At the PBEsol level, a (010)-oriented surface of CaMnF6 (space group C2/m, #12) (t_film = 11.4 Å) shows a surface energy γ of 0.53 J m⁻².

At the PET-OMAD-S (machine-learned potential) level, the (001) surface of Pt2SnBi (space group Pmmn) (14.8 Å film) shows a surface energy γ of 0.56 J m⁻².

Experimentally, Mo (Im-3m) has a mean surface energy of 1.96 J/m² (solid-vapor, at the melting point). At the r2SCAN level, the (001) surface of Mo (space group Pm-3n) (8.1 Å film) shows a surface energy γ of 2.98 J m⁻².

According to BEEF-vdW, a (11-20)-oriented surface of RbCaCl3 (space group R3c, #161) (t_film = 3.8 Å) (remark: doubtful: it includes the strain energy of another functional's geometry) has a surface energy γ of 0.32 J m⁻².

At the r2SCAN level, the (010) surface of Ti4In (space group Immm) (3.9 Å film) shows a surface energy γ of 1.76 J m⁻².

According to HSE06, a (100)-oriented surface of PdNi4 (space group I4/mmm, #139) (t_film = 8.9 Å) (remark: doubtful: it includes the strain energy of another functional's geometry) has a surface energy γ of 1.28 J m⁻².

According to SCAN+rVV10, a (11-20)-oriented surface of SrLaAsS (space group R3m, #160) (t_film = 8.6 Å) (remark: doubtful: it includes the strain energy of another functional's geometry) has a surface energy γ of 1.06 J m⁻².

At the HSE06 level, a (110)-oriented surface of PtNiSb4 (space group P2/m, #10) (t_film = 6.3 Å) (remark: doubtful: it includes the strain energy of another functional's geometry) shows a surface energy γ of 0.62 J m⁻².

At the HSE06 level, a (010)-oriented surface of Sr2Ni2As2N (space group C2/m, #12) (t_film = 7.9 Å) (remark: doubtful: it includes the strain energy of another functional's geometry) shows a surface energy γ of 0.86 J m⁻².

According to r2SCAN, a (110)-oriented surface of ordered CoIn0.2Al0.8 (space group P4/mmm, #123) (t_film = 4.0 Å) (remark: doubtful) has a surface energy γ of 1.90 J m⁻².

According to PBEsol, a (110)-oriented surface of Y2NiF8 (space group C2/m, #12) (t_film = 11.0 Å) has a surface energy γ of 1.02 J m⁻².

At the LDA level, a (110)-oriented surface of Pt4Pd4Zn (space group I4/mmm, #139) (t_film = 17.4 Å) (remark: doubtful: it includes the strain energy of another functional's geometry) shows a surface energy γ of 2.30 J m⁻².

At the r2SCAN level, a (11-20)-oriented surface of ordered In0.5Ga0.5As (space group R-3m, #166) (t_film = 5.8 Å) shows a surface energy γ of 0.58 J m⁻².

At the HISS level, the (001) surface of scheelite-type BaMoO4 (space group I41/a) (12.6 Å film) (remark: doubtful: it includes the strain energy of another functional's geometry) shows a surface energy γ of 0.39 J m⁻².

At the HSE06 level, the (100) surface of YHfSb (space group P4/nmm) (8.5 Å film) (remark: doubtful: it includes the strain energy of another functional's geometry) shows a surface energy γ of 1.42 J m⁻².

According to HSE06, a (11-20)-oriented surface of Zr4GeC2As (space group P-6m2, #187) (t_film = 6.7 Å) (remark: doubtful: it includes the strain energy of another functional's geometry) has a surface energy γ of 2.05 J m⁻².

According to PBEsol, the (110) surface of WMo2Cr (space group P4/mmm) (4.3 Å film) has a surface energy γ of 3.10 J m⁻².

According to PBEsol, a (110)-oriented surface of TaMo8 (space group I4/mmm, #139) (t_film = 6.7 Å) has a surface energy γ of 3.24 J m⁻².

At the vdW-DF-cx level, a (101)-oriented surface of Ti5AlSb2 (space group I4/mcm, #140) (t_film = 6.9 Å) (remark: doubtful: it includes the strain energy of another functional's geometry) shows a surface energy γ of 1.97 J m⁻².

According to PBEsol, the (110) surface of TiRuPtAl (space group P4mm) (4.4 Å film) has a surface energy γ of 1.89 J m⁻².

At the PBEsol level, a (11-20)-oriented surface of In2CoNiSb2 (space group R3m, #160) (t_film = 8.7 Å) shows a surface energy γ of 0.88 J m⁻².

According to PBEsol, a (100)-oriented surface of MnRh5Cu2 (space group I4/mmm, #139) (t_film = 9.4 Å) has a surface energy γ of 2.58 J m⁻².

According to HSE06, a (110)-oriented surface of VMo (space group Fd-3m, #227) (t_film = 12.9 Å) (remark: doubtful: it includes the strain energy of another functional's geometry) has a surface energy γ of 3.06 J m⁻².

According to PET-MAD-S 1.6 (machine-learned potential), the (110) surface of Pd2InGa (space group P4/mmm) (8.7 Å film) has a surface energy γ of 0.89 J m⁻².